Computed values

Formula & Method & Shortest interfacial Al–Ni bond, adsorbate Al to surface Ni [angstrom] & Shortest Al_ads–Al_surf distance [angstrom] & Shortest interfacial F–Al bond, adsorbate F to surface Al [angstrom] & r(Al–Cl) within the adsorbate [angstrom] & r(Al–F) within the adsorbate [angstrom] \\
\hline
AlClF(ads) on NiAl(110) with Al/Ni termination & rev-vdW-DF2 & 2.42 & 2.73 & 1.95 & 2.10 & 1.80 \\